Computed values

Compound  Symmetry  Case  Method  Remark  Formation energy [eV]
zirconium tungsten germanide ZrWGe  Pnma  neutral Ge vacancy, 24-atom supercell, referenced to the pure elements  MS1  doubtful: it includes the strain energy of another functional's geometry  3.8